{"compound": "Ca3Ag3AsP2", "space_group": "P-62c", "method": "rVV10", "remark": "doubtful: it includes the strain energy of another functional's geometry", "total energy minus that of the P-62m configuration in which 67% of pairs are unlike [meV per atom]": 7.642}